DFT results

r²SCAN gives a (10-17) slab of magnesium manganese titanium oxide (MgMnTi2O6) [R3, rhombohedral] a surface energy of 1.11 J/m^2.

r²SCAN gives the (11-20) surface of MgPtO3 [R3c] a surface energy of 2.09 J/m^2.

r2SCAN+rVV10 predicts that the (110) surface of Ga2SbP [I-42d] has a surface energy of 0.82 J/m^2.

r²SCAN gives intermetallic CaAg2Cd9(310) surface [I41/amd, tetragonal] (remark: perhaps lowered by a distortion) a surface energy of 0.73 J/m^2.

r²SCAN gives a (110) slab of copper gallium aluminum sulfide (Cu2GaAlS4) [I-4, tetragonal] a surface energy of 0.59 J/m^2.

r2SCAN+rVV10 gives the (10-1) surface of NaBaPS4 [P21/m] a surface energy of 0.31 J/m^2.

r2SCAN+rVV10 predicts that SbTeBr(11-20) surface [P3m1, trigonal] (remark: perhaps lowered by a distortion) has a surface energy of 0.41 J/m^2.

r²SCAN predicts that α-aluminum oxide(01-12) surface [R-3c, rhombohedral] has a surface energy of 1.94 J/m^2. Measurements on Al2O3 (R-3c) find a mean surface energy of 1 J/m² (from equilibrium with liquid nickel, sessile drop).